DFT results

crystal & theory & remark & nearest-neighbour Si_ads–Nb_surf distance [Å] & minimum Si-Si bond length between adsorbate and surface [Å] & nearest-neighbour H_ads–Nb_surf distance [Å] & longest intra-adsorbate Br-Si bond length [Å] & r(Si–H) within the adsorbate [Å] \\
\hline
adsorbed SiHBr$_2$ on Si-terminated NbSi$_2$(10$\bar{1}$2) & rev-vdW-DF2 & some starts fell apart, so it may be short-lived & 2.63 & 2.72 & 1.95 & 2.33 & 1.63 \\